GLLB-SC predicts that Cs2LiNF6 (Fm-3m) (at 9 GPa) (remark: doubtful) has a directionally averaged hole effective mass (harmonic mean) of 1.713 m0.

DFT (PBEsol) predicts that Sr2NbN3 (C2/c) (-1% biaxial strain in the (001) plane) has a directionally averaged hole effective mass (harmonic mean) of 1.630 m0, an E_strained − E_unstrained of 1.785 meV atom⁻¹ and a mean biaxial stress (tension positive) of -1.552 GPa.

r2SCAN meta-GGA gives Mg2Cd2ZnS5 (Imm2) a directionally averaged hole effective mass (harmonic mean) of 0.595 m0 and a median energy of optical excitations of 6.878 eV.

mBJ predicts that Zn5SeTe4 (Cm) (+1% uniaxial deformation along [001]) has a directionally averaged hole effective mass (harmonic mean) of 0.343 m0.

DFT (PBEsol) predicts that HgMgTe2 (P3m1) (remark: doubtful: the gap is so narrow that the bands may be inverted) has a directionally averaged hole effective mass (harmonic mean) of 0.113 m0.

LDA (VWN) gives SbInO3 (Cm) a directionally averaged hole effective mass (harmonic mean) of 1.923 m0.

GLLB-SC gives Mg2Zn4S5Te (P3) a directionally averaged hole effective mass (harmonic mean) of 0.495 m0.

DFT (PBEsol) gives In2GaAlP4 (R3m) (same cell size and shape as In2GaAlAs4) a directionally averaged hole effective mass (harmonic mean) of 0.117 m0.

r2SCAN meta-GGA predicts that CdGa4As4Se (Cm) has a directionally averaged hole effective mass (harmonic mean) of 0.116 m0.

r²SCAN+D3(BJ) predicts that Bi4SSeTe4 (Cm) has a directionally averaged hole effective mass (harmonic mean) of 0.285 m0.

TASK predicts that C10H12P2O4 (P-1) has a directionally averaged hole effective mass (harmonic mean) of 2.223 m0.

TASK gives high-pressure clinoenstatite (MgSiO3) (C2/c) (sheared by +1.8% between the [001] and [010] axes) (remark: doubtful) a directionally averaged hole effective mass (harmonic mean) of 2.898 m0.

DFT (PBEsol) gives Cs3TaO4 (I-42m) a directionally averaged hole effective mass (harmonic mean) of 2.353 m0, a Hill-averaged shear modulus G_H of 7.36 GPa, an E_Hill of 20.36 GPa, an elastic stiffness c11 of 38.69 GPa and an elastic stiffness c12 of 22.94 GPa.

DFT (PBEsol) predicts that Pb3Mg2S5 (I4/mmm) has a directionally averaged hole effective mass (harmonic mean) of 0.191 m0.

MVS predicts that KLiTlAs (R3m) has a directionally averaged hole effective mass (harmonic mean) of 0.554 m0.

vdW-DF-cx predicts that 2H-YCuO2 (P63/mmc) (remark: doubtful) has a directionally averaged hole effective mass (harmonic mean) of 1.705 m0.

HSE06 hybrid DFT gives HgSe (P3221) (+0.8% uniaxial deformation along [1-100]) (remark: doubtful: two programs disagree under PBEsol) a directionally averaged hole effective mass (harmonic mean) of 4.502 m0. Measurements on unstrained HgSe (zinc blende, F-43m) find a hole mass of 0.78 m_e (single value).

optB88-vdW gives NaHg2GaS4 (P1) a directionally averaged hole effective mass (harmonic mean) of 0.439 m0.

HSE06 hybrid DFT predicts that Sn3N4 (Pnma) (remark: doubtful) has a directionally averaged hole effective mass (harmonic mean) of 0.850 m0.

PBEsol+D3(BJ) predicts that Cd4STe3 (P-43m) has a directionally averaged hole effective mass (harmonic mean) of 0.164 m0.

rVV10 gives C2H4N2O2 (P21/c) (pressurized to 3 GPa) a directionally averaged hole effective mass (harmonic mean) of 2.687 m0.

r2SCAN meta-GGA gives Cs2AuH5 (I4mm) (-3% biaxial strain in the (001) plane) a directionally averaged hole effective mass (harmonic mean) of 1.354 m0, an E_strained − E_unstrained of 2.266 meV atom⁻¹ and a mean biaxial stress (tension positive) of -0.536 GPa.

DFT (PBEsol) predicts that LiHg2GaSe4 (I-4) has a directionally averaged hole effective mass (harmonic mean) of 0.227 m0, a Hill-averaged shear modulus G_H of 15.29 GPa, an E_Hill of 41.11 GPa, an elastic stiffness c11 of 56.51 GPa and an elastic stiffness c12 of 39.27 GPa.

DFT (PBEsol) gives Mg3MoN4 (Pmn21) ((010) in-plane biaxial strain of +1.5%) (remark: doubtful) a directionally averaged hole effective mass (harmonic mean) of 1.739 m0.